Simulation summary

Crystal	Case	Method	Remark	Result
Ti-doped polar orthorhombic Hf0.5Zr0.5O2 (Pca2₁) with Ti on 6.25% of cation sites	(001) film at -1% biaxial strain, one quasi-random Hf15Zr15Ti2O64 cell	r²SCAN+rVV10	not checked against measurements	mean static permittivity (at fixed strain) 23.9; static permittivity normal to the film (at fixed strain) 25.2; mean optical permittivity 5.03; static permittivity along the long axis a (at fixed strain) 20.9; static permittivity along b (at fixed strain) 25.6; static permittivity along the polar axis c (at fixed strain) 25.2
metal-insulator-metal stack of amorphous HfO2 and amorphous SiO2 with TiN(001) electrodes (oxygen excess of 1.7 nm⁻²)	N atom (bonded to 5 Ti at 2.06 to 2.15 Å; 2.4 Å from the defect's centre; in the electrode's outer plane against the amorphous HfO2) at Al on Hf's site (2.4 Å into the amorphous HfO2 from the electrode's outer plane) in a stack	PBEsol ΔSCF on r²SCAN geometries	atoms' shifts narrowly missed their lab check; one small model of the interface; includes a wider rearrangement of the stack	core-level N 1s binding-energy shift (relative to the same atom without the defect) -0.11 eV; initial-state part of the N 1s shift (relative to the same atom without the defect) -0.14 eV; final-state (screening) part of the N 1s shift (relative to the same atom without the defect) 0.03 eV